Simulation summary

Compound  Space group  Functional  Remark  Result
ZnSn2CuO4  P4mm  SevenNet-0 (machine-learned potential)  doubtful: it includes the strain energy of another functional's geometry  formation energy from the elements -1.0 eV/atom
HgPbF3  R3c  PBE+D3(BJ)  -  DOS within ~0.2 eV of EF 0.562 states/eV per atom